[PBEsol] Sc₂HfVO (scandium hafnium vanadium oxide) in P4/mmm, #123 (remark: not the ground state): average DOS within approximately ±0.2 eV of the Fermi level = 0.923 states/eV per atom, spin polarization near the Fermi level = -21.05 %, polycrystalline shear modulus in the Voigt-Reuss-Hill approximation = 67.80 GPa, VRH Young's modulus = 171.6 GPa, elastic constant C11 = 184.3 GPa, elastic constant C12 = 94.87 GPa
[HSE03] AgGa2Zn5 in I4/mmm: V/N = 16 Å3/atom
[DD-PBE0] ScAlO3 in Pmn21, on the lattice of GaAlO3: calculated Eg = 6.7 eV
[PET-OMAD-S (machine-learned potential)] Ti₃VC₄ (titanium vanadium carbide) in Pm-3m, #221: heat of formation = -0.8 eV atom⁻¹
[r2SCAN] CGe in C2/m, #12: calculated Eg = 0.2 eV
[PBEsol] LaAlO₃ (lanthanum aluminum oxide) in Imma, #74: min. optical phonon freq. at Γ (imag. as negative) = 34.99 cm⁻¹
[PBEsol] SrLa₂SnO₆ (strontium lanthanum tin oxide) in R3, #146, in the CaLa₂SnO₆ lattice (remark: without LO-TO splitting): highest phonon wavenumber at q = 0 (without LO–TO splitting) = 643 cm⁻¹
[HISS] intermetallic ZrPtPdZn in I-4m2, #119: calculated Eg = 0.0 eV